Computed values

1. tetragonal Ba2AgCuS2F2 [P-4m2, No. 115], electrons: r2SCAN with spin–orbit coupling Seebeck coefficient S at T = 900 K and doping concentration 1e+18 cm⁻³ -527 uV/K, Seebeck coefficient S at T = 900 K and doping concentration 1e+19 cm⁻³ -331 uV/K, Seebeck coefficient S at T = 900 K and doping concentration 1e+20 cm⁻³ -152 uV/K
2. RbErS2 [R-3m], electrons: HSE06 hybrid DFT Seebeck coefficient S at T = 900 K and doping concentration 1e+18 cm⁻³ -670 uV/K, Seebeck coefficient S at T = 900 K and doping concentration 1e+19 cm⁻³ -472 uV/K, Seebeck coefficient S at T = 900 K and doping concentration 1e+20 cm⁻³ -277 uV/K, Seebeck coefficient S at T = 900 K and doping concentration 1e+21 cm⁻³ -111 uV/K
3. In2SiF6 [Fmmm], electrons: r2SCAN with spin–orbit coupling Seebeck coefficient S at T = 900 K and doping concentration 1e+18 cm⁻³ -676 uV/K, Seebeck coefficient S at T = 900 K and doping concentration 1e+19 cm⁻³ -478 uV/K, Seebeck coefficient S at T = 900 K and doping concentration 1e+20 cm⁻³ -284 uV/K, Seebeck coefficient S at T = 900 K and doping concentration 1e+21 cm⁻³ -122 uV/K
4. ZnSnSbAs [Cc], electrons: HSE06 with spin–orbit coupling Seebeck coefficient S at T = 900 K and doping concentration 1e+18 cm⁻³ -314 uV/K, Seebeck coefficient S at T = 900 K and doping concentration 1e+19 cm⁻³ -253 uV/K, Seebeck coefficient S at T = 900 K and doping concentration 1e+20 cm⁻³ -172 uV/K
5. trigonal YGaI [P-3m1, No. 164], holes: r2SCAN with spin–orbit coupling (remark: The undoped crystal's own electrons and holes change the coefficient by 10 μV/K or more up to 10²¹ per cm³ at 300 K, up to 10²¹ at 600 K and up to 10²¹ at 900 K, and the second set's often at heavier doping and lower temperature too. Those values, of which some even have their sign reversed, hang on the overlap, and on giving electrons and holes the same relaxation time. r2SCAN can close a real gap. HSE06 gives these bands no gap) Seebeck coefficient S at T = 900 K and doping concentration 1e+18 cm⁻³ -75 uV/K, Seebeck coefficient S at T = 900 K and doping concentration 1e+19 cm⁻³ -75 uV/K, Seebeck coefficient S at T = 900 K and doping concentration 1e+20 cm⁻³ -74 uV/K, Seebeck coefficient S at T = 900 K and doping concentration 1e+21 cm⁻³ -23 uV/K
6. monoclinic BaAgBiTe3 [P21/m, No. 11], holes: HSE06 with spin–orbit coupling Seebeck coefficient S at T = 900 K and doping concentration 1e+18 cm⁻³ -177 uV/K, Seebeck coefficient S at T = 900 K and doping concentration 1e+19 cm⁻³ 104 uV/K, Seebeck coefficient S at T = 900 K and doping concentration 1e+20 cm⁻³ 246 uV/K, Seebeck coefficient S at T = 900 K and doping concentration 1e+21 cm⁻³ 63 uV/K
7. orthorhombic Ca3SiO [Imma, No. 74], electrons: HSE06 with spin–orbit coupling Seebeck coefficient S at T = 900 K and doping concentration 1e+18 cm⁻³ -159 uV/K, Seebeck coefficient S at T = 900 K and doping concentration 1e+19 cm⁻³ -314 uV/K, Seebeck coefficient S at T = 900 K and doping concentration 1e+20 cm⁻³ -154 uV/K
8. tetragonal Ba3Lu2O6 [I4/mmm, No. 139], electrons: r2SCAN with spin–orbit coupling Seebeck coefficient S at T = 900 K and doping concentration 1e+18 cm⁻³ -640 uV/K, Seebeck coefficient S at T = 900 K and doping concentration 1e+19 cm⁻³ -442 uV/K, Seebeck coefficient S at T = 900 K and doping concentration 1e+20 cm⁻³ -243 uV/K, Seebeck coefficient S at T = 900 K and doping concentration 1e+21 cm⁻³ -64 uV/K
9. monoclinic CuInSeS [Cc, No. 9], holes: r2SCAN with spin–orbit coupling (remark: The undoped crystal's own electrons and holes change the coefficient by 10 μV/K or more up to 10¹⁸ per cm³ at 300 K, up to 10¹⁹ at 600 K and up to 10²⁰ at 900 K, and the second set's often at heavier doping and lower temperature too. Those values, of which some even have their sign reversed, hang on the gap, and on giving electrons and holes the same relaxation time. r2SCAN usually makes a gap too narrow. HSE06 gives these bands a gap of 1.00 eV) Seebeck coefficient S at T = 900 K and doping concentration 1e+18 cm⁻³ -95 uV/K, Seebeck coefficient S at T = 900 K and doping concentration 1e+19 cm⁻³ 1 uV/K, Seebeck coefficient S at T = 900 K and doping concentration 1e+20 cm⁻³ 318 uV/K, Seebeck coefficient S at T = 900 K and doping concentration 1e+21 cm⁻³ 170 uV/K
10. rock-salt TiC [Fm-3m], holes: r2SCAN with spin–orbit coupling (remark: The undoped crystal's own electrons and holes change the coefficient by 10 μV/K or more up to 10²¹ per cm³ at 300 K, up to 10²¹ at 600 K and up to 10²¹ at 900 K, and the second set's often at heavier doping and lower temperature too. Those values, of which some even have their sign reversed, hang on the overlap, and on giving electrons and holes the same relaxation time. r2SCAN can close a real gap. HSE06 gives these bands no gap) Seebeck coefficient S at T = 900 K and doping concentration 1e+18 cm⁻³ -12 uV/K, Seebeck coefficient S at T = 900 K and doping concentration 1e+19 cm⁻³ -12 uV/K, Seebeck coefficient S at T = 900 K and doping concentration 1e+20 cm⁻³ -11 uV/K, Seebeck coefficient S at T = 900 K and doping concentration 1e+21 cm⁻³ -6 uV/K
11. monoclinic Ba2Nb2O7 [C2/m, No. 12], holes: HSE06 with spin–orbit coupling Seebeck coefficient S at T = 900 K and doping concentration 1e+18 cm⁻³ 815 uV/K, Seebeck coefficient S at T = 900 K and doping concentration 1e+19 cm⁻³ 617 uV/K, Seebeck coefficient S at T = 900 K and doping concentration 1e+20 cm⁻³ 419 uV/K, Seebeck coefficient S at T = 900 K and doping concentration 1e+21 cm⁻³ 224 uV/K
12. orthorhombic barium metasilicate, holes: HSE06 with spin–orbit coupling (remark: The holes are so heavy that they may hop rather than move in bands, which the calculation assumes) Seebeck coefficient S at T = 900 K and doping concentration 1e+18 cm⁻³ 859 uV/K, Seebeck coefficient S at T = 900 K and doping concentration 1e+19 cm⁻³ 661 uV/K, Seebeck coefficient S at T = 900 K and doping concentration 1e+20 cm⁻³ 462 uV/K, Seebeck coefficient S at T = 900 K and doping concentration 1e+21 cm⁻³ 264 uV/K
13. orthorhombic Al2GeO4 [Ama2, No. 40], holes: r2SCAN with spin–orbit coupling Seebeck coefficient S at T = 900 K and doping concentration 1e+18 cm⁻³ 813 uV/K, Seebeck coefficient S at T = 900 K and doping concentration 1e+19 cm⁻³ 614 uV/K, Seebeck coefficient S at T = 900 K and doping concentration 1e+20 cm⁻³ 416 uV/K, Seebeck coefficient S at T = 900 K and doping concentration 1e+21 cm⁻³ 220 uV/K
14. tetragonal BaHCl (barium hydride chloride) [P4/nmm, No. 129], electrons: HSE06 with spin–orbit coupling Seebeck coefficient S at T = 900 K and doping concentration 1e+18 cm⁻³ -561 uV/K, Seebeck coefficient S at T = 900 K and doping concentration 1e+19 cm⁻³ -364 uV/K, Seebeck coefficient S at T = 900 K and doping concentration 1e+20 cm⁻³ -178 uV/K
15. monoclinic SrPt4P6 [C2/c, No. 15], holes: HSE06 with spin–orbit coupling Seebeck coefficient S at T = 900 K and doping concentration 1e+18 cm⁻³ 259 uV/K, Seebeck coefficient S at T = 900 K and doping concentration 1e+19 cm⁻³ 487 uV/K, Seebeck coefficient S at T = 900 K and doping concentration 1e+20 cm⁻³ 301 uV/K, Seebeck coefficient S at T = 900 K and doping concentration 1e+21 cm⁻³ 121 uV/K
16. Rb2PdC2 [P-3m1], holes: r2SCAN with spin–orbit coupling Seebeck coefficient S at T = 900 K and doping concentration 1e+18 cm⁻³ 796 uV/K, Seebeck coefficient S at T = 900 K and doping concentration 1e+19 cm⁻³ 599 uV/K, Seebeck coefficient S at T = 900 K and doping concentration 1e+20 cm⁻³ 400 uV/K, Seebeck coefficient S at T = 900 K and doping concentration 1e+21 cm⁻³ 201 uV/K
17. BaZnSi3O8 [P-1], holes: HSE06 with spin–orbit coupling (remark: The holes are so heavy that they may hop rather than move in bands, which the calculation assumes) Seebeck coefficient S at T = 900 K and doping concentration 1e+18 cm⁻³ 832 uV/K, Seebeck coefficient S at T = 900 K and doping concentration 1e+19 cm⁻³ 634 uV/K, Seebeck coefficient S at T = 900 K and doping concentration 1e+20 cm⁻³ 435 uV/K, Seebeck coefficient S at T = 900 K and doping concentration 1e+21 cm⁻³ 236 uV/K
18. orthorhombic SrMoO4 (strontium molybdate) [Cmcm, No. 63], holes: r2SCAN with spin–orbit coupling Seebeck coefficient S at T = 900 K and doping concentration 1e+18 cm⁻³ 871 uV/K, Seebeck coefficient S at T = 900 K and doping concentration 1e+19 cm⁻³ 672 uV/K, Seebeck coefficient S at T = 900 K and doping concentration 1e+20 cm⁻³ 474 uV/K, Seebeck coefficient S at T = 900 K and doping concentration 1e+21 cm⁻³ 279 uV/K
19. monoclinic Ge2OF2 [C2/m, No. 12], holes: r2SCAN with spin–orbit coupling Seebeck coefficient S at T = 900 K and doping concentration 1e+18 cm⁻³ 766 uV/K, Seebeck coefficient S at T = 900 K and doping concentration 1e+19 cm⁻³ 568 uV/K, Seebeck coefficient S at T = 900 K and doping concentration 1e+20 cm⁻³ 370 uV/K, Seebeck coefficient S at T = 900 K and doping concentration 1e+21 cm⁻³ 177 uV/K
20. monoclinic Rb2C6O4Br2·2H2O [P21/c, No. 14], electrons: HSE06 with spin–orbit coupling (remark: The electrons are so heavy that they may hop rather than move in bands, which the calculation assumes) Seebeck coefficient S at T = 900 K and doping concentration 1e+18 cm⁻³ -769 uV/K, Seebeck coefficient S at T = 900 K and doping concentration 1e+19 cm⁻³ -571 uV/K, Seebeck coefficient S at T = 900 K and doping concentration 1e+20 cm⁻³ -371 uV/K, Seebeck coefficient S at T = 900 K and doping concentration 1e+21 cm⁻³ -162 uV/K
21. monoclinic Ba5Bi2O2 [C2/m, No. 12], holes: r2SCAN with spin–orbit coupling (remark: The undoped crystal's own electrons and holes change the coefficient by 10 μV/K or more up to 10¹⁹ per cm³ at 900 K, and the second set's often at heavier doping and lower temperature too. Those values hang on the gap, and on giving electrons and holes the same relaxation time. r2SCAN usually makes a gap too narrow. HSE06 gives these bands a gap of 1.11 eV) Seebeck coefficient S at T = 900 K and doping concentration 1e+18 cm⁻³ 77 uV/K, Seebeck coefficient S at T = 900 K and doping concentration 1e+19 cm⁻³ 508 uV/K, Seebeck coefficient S at T = 900 K and doping concentration 1e+20 cm⁻³ 335 uV/K, Seebeck coefficient S at T = 900 K and doping concentration 1e+21 cm⁻³ 136 uV/K
22. trigonal Ba3Ge6O9N4 [P3, No. 143], holes: r2SCAN with spin–orbit coupling (remark: The holes are so heavy that they may hop rather than move in bands, which the calculation assumes) Seebeck coefficient S at T = 900 K and doping concentration 1e+18 cm⁻³ 806 uV/K, Seebeck coefficient S at T = 900 K and doping concentration 1e+19 cm⁻³ 608 uV/K, Seebeck coefficient S at T = 900 K and doping concentration 1e+20 cm⁻³ 409 uV/K, Seebeck coefficient S at T = 900 K and doping concentration 1e+21 cm⁻³ 206 uV/K
23. monoclinic Bi2Sn4Se7 [C2/m, No. 12], holes: HSE06 with spin–orbit coupling Seebeck coefficient S at T = 900 K and doping concentration 1e+18 cm⁻³ -42 uV/K, Seebeck coefficient S at T = 900 K and doping concentration 1e+19 cm⁻³ -40 uV/K, Seebeck coefficient S at T = 900 K and doping concentration 1e+20 cm⁻³ -19 uV/K, Seebeck coefficient S at T = 900 K and doping concentration 1e+21 cm⁻³ 65 uV/K
24. beta-mercuric chromate, holes: r2SCAN with spin–orbit coupling Seebeck coefficient S at T = 900 K and doping concentration 1e+18 cm⁻³ 798 uV/K, Seebeck coefficient S at T = 900 K and doping concentration 1e+19 cm⁻³ 600 uV/K, Seebeck coefficient S at T = 900 K and doping concentration 1e+20 cm⁻³ 403 uV/K, Seebeck coefficient S at T = 900 K and doping concentration 1e+21 cm⁻³ 215 uV/K
25. orthorhombic Cd4OS3 [Pmn21, No. 31], holes: r2SCAN with spin–orbit coupling (remark: The undoped crystal's own electrons and holes change the coefficient by 10 μV/K or more up to 10¹⁸ per cm³ at 900 K, and the second set's often at heavier doping and lower temperature too. Those values hang on the gap, and on giving electrons and holes the same relaxation time. r2SCAN usually makes a gap too narrow. HSE06 gives these bands a gap of 1.77 eV) Seebeck coefficient S at T = 900 K and doping concentration 1e+18 cm⁻³ 726 uV/K, Seebeck coefficient S at T = 900 K and doping concentration 1e+19 cm⁻³ 554 uV/K, Seebeck coefficient S at T = 900 K and doping concentration 1e+20 cm⁻³ 359 uV/K, Seebeck coefficient S at T = 900 K and doping concentration 1e+21 cm⁻³ 176 uV/K
26. Au2P3 [C2/m], electrons: HSE06 with spin–orbit coupling Seebeck coefficient S at T = 900 K and doping concentration 1e+18 cm⁻³ -15 uV/K, Seebeck coefficient S at T = 900 K and doping concentration 1e+19 cm⁻³ -31 uV/K, Seebeck coefficient S at T = 900 K and doping concentration 1e+20 cm⁻³ -74 uV/K
27. CuInTeS [Cc], electrons: HSE06 with spin–orbit coupling Seebeck coefficient S at T = 900 K and doping concentration 1e+18 cm⁻³ -381 uV/K, Seebeck coefficient S at T = 900 K and doping concentration 1e+19 cm⁻³ -199 uV/K, Seebeck coefficient S at T = 900 K and doping concentration 1e+20 cm⁻³ -94 uV/K
28. elpasolite Cs2KYF6, electrons: HSE06 with spin–orbit coupling Seebeck coefficient S at T = 900 K and doping concentration 1e+18 cm⁻³ -541 uV/K, Seebeck coefficient S at T = 900 K and doping concentration 1e+19 cm⁻³ -345 uV/K, Seebeck coefficient S at T = 900 K and doping concentration 1e+20 cm⁻³ -161 uV/K
29. monoclinic ScO2 (scandium dioxide) [C2/m, No. 12], holes: HSE06 with spin–orbit coupling Seebeck coefficient S at T = 900 K and doping concentration 1e+18 cm⁻³ 848 uV/K, Seebeck coefficient S at T = 900 K and doping concentration 1e+19 cm⁻³ 650 uV/K, Seebeck coefficient S at T = 900 K and doping concentration 1e+20 cm⁻³ 452 uV/K, Seebeck coefficient S at T = 900 K and doping concentration 1e+21 cm⁻³ 258 uV/K
30. C6H12O14P2Zn [P-1], electrons: r2SCAN with spin–orbit coupling Seebeck coefficient S at T = 900 K and doping concentration 1e+18 cm⁻³ -747 uV/K, Seebeck coefficient S at T = 900 K and doping concentration 1e+19 cm⁻³ -548 uV/K, Seebeck coefficient S at T = 900 K and doping concentration 1e+20 cm⁻³ -349 uV/K, Seebeck coefficient S at T = 900 K and doping concentration 1e+21 cm⁻³ -142 uV/K
31. tetragonal Mg15ZnO16 [P4/mmm, No. 123], electrons: r2SCAN with spin–orbit coupling Seebeck coefficient S at T = 900 K and doping concentration 1e+18 cm⁻³ -510 uV/K, Seebeck coefficient S at T = 900 K and doping concentration 1e+19 cm⁻³ -314 uV/K, Seebeck coefficient S at T = 900 K and doping concentration 1e+20 cm⁻³ -137 uV/K
32. cubic Cs2NaYCl6 (cesium sodium yttrium chloride) [Fm-3m, No. 225], holes: r2SCAN with spin–orbit coupling Seebeck coefficient S at T = 900 K and doping concentration 1e+18 cm⁻³ 830 uV/K, Seebeck coefficient S at T = 900 K and doping concentration 1e+19 cm⁻³ 631 uV/K, Seebeck coefficient S at T = 900 K and doping concentration 1e+20 cm⁻³ 433 uV/K, Seebeck coefficient S at T = 900 K and doping concentration 1e+21 cm⁻³ 235 uV/K